[vdW-DF3-opt2] Cd3Hg2Te5 (space group Imm2), (100) surface, 9.2 Å film: EA = 4.34 eV
[HSE06 hybrid DFT] YAlCO (space group R-3m), (11-20) surface, 6.9 Å film: EA = 1.68 eV
[HSEsol] orthorhombic Ca2Na3O6Ta (space group Fddd), (0 0 1)-oriented surface, 14.6 Å thick film: EA = 0.74 eV
[HSE12] rhombohedral I2OTh (space group R3m), freestanding sheet, 2-layer stack: EA = 3.79 eV
[DFT-LDA] Rb2LiVS4 (space group Fddd), (010) surface, 16.3 Å film: EA = 3.99 eV
[HISS] CsNaPH (space group P3m1), (11-20) surface, 15.2 Å film: EA = 1.62 eV
[r2SCAN+rVV10] orthorhombic AlIn2P3 (space group Cmc21), (1 1 0)-oriented surface, 4.0 Å thick film: EA = 3.40 eV
[HSE03] InGa3N2As2 (space group Cm), (010) surface, 7.2 Å film: EA = 4.33 eV
[HSE06 hybrid DFT] hexagonal ordered CaZnSi0.5Ge0.5 (space group P-6m2), (11-20)-oriented surface, 4.2 Å thick film: EA = 2.95 eV
[DFT (PBEsol)] orthorhombic strontium iodide (space group Pbca), (0 1 0)-oriented surface, 22.7 Å thick film: EA = 2.77 eV
[DFT-LDA] tetragonal Ag2SrTe2 (space group I4/mmm), (1 0 0)-oriented surface, 4.2 Å thick film: EA = 3.69 eV
[r2SCAN+D3(BJ)-ATM] monoclinic N2OZr2 (space group C2/m), (1 1 0)-oriented surface, 11.7 Å thick film: EA = 3.10 eV
[r2SCAN+D4] monoclinic AlInTe3 (space group P21/c), (0 0 1)-oriented surface, 11.1 Å thick film: EA = 4.20 eV
[HSE06 hybrid DFT] monoclinic GeO6Ti2 (space group C2/c), (1 1 0)-oriented surface, 7.7 Å thick film: EA = 3.82 eV
[r2SCAN meta-GGA] monoclinic AlN7Sc6 (space group C2/m), (1 0 0)-oriented surface, 9.8 Å thick film: EA = 2.54 eV
[HSE06+D3] trigonal PbSeTeZn (space group P3m1), freestanding sheet, 1 monolayer (remark: doubtful): EA = 4.20 eV
[r2SCAN+rVV10] SrO2 (space group C2/c), (010) surface, 5.7 Å film: EA = 1.20 eV
[WC] AlBaHSn, (11-20)-oriented slab, approximately 11 Å thick, indexed in the ordered unit cell, with F on the outermost H sites: EA = 3.22 eV
[HSE06 hybrid DFT] monoclinic BaO4 (space group C2/c), (1 0 0)-oriented surface, 4.9 Å thick film (remark: doubtful: this k-mesh is coarse for a metal): EA = 4.21 eV
[TASK] tetragonal O4PbZr (space group I41md), (1 1 0)-oriented surface, 12.3 Å thick film: EA = 5.75 eV
[DFT (PBEsol)] monoclinic PbS2Sn (space group C2/m), (0 1 0)-oriented surface, 4.1 Å thick film: EA = 3.31 eV
[DFT-LDA] Li4SeO5 (space group C2/c), (001) surface, 11.6 Å film: EA = 2.85 eV
[WC] tetragonal Al2SSi (space group I-42d), (1 1 0)-oriented surface, 7.8 Å thick film: EA = 4.26 eV
[DFT-LDA] strontium trisulfide, (100)-oriented slab, t ≈ 13 Å, outermost S atoms replaced with Te: EA = 4.22 eV